Calculated properties

Q: What does HISS give for V_Si near the interface of SiO2 on strain-relaxed Si0.5Ge0.5(001) (Si0.5Ge0.5 side of interface 2, d = 3.3 Å, NN = 2 Ge + 2 Si) (remark: one site in one model; a nearby site is lower; a lower state of another sort isn't counted; includes a wider rearrangement of the stack; the same calculation in HSE06 missed its lab check)?
A: The transition level above valence band of Si0.5Ge0.5 (0/-1) is 0.60 eV.

Q: What does TASK give for a vacant Si site near the interface between a pseudomorphic Si0.5Ge0.5 layer and its Si(001) substrate (d = 2.0 Å into Si from interface 1, 4 bonded Si neighbours) (remark: one site in one model; one charge is only metastable; a nearby site is lower; a lower state of another sort isn't counted; the same calculation in HSE06 missed its lab check)?
A: The transition level above valence band of Si0.5Ge0.5 (+2/+1) is -0.49 eV, the transition level above valence band of Si0.5Ge0.5 (+2/0) is -0.50 eV and the transition level above valence band of Si0.5Ge0.5 (+1/0) is -0.50 eV.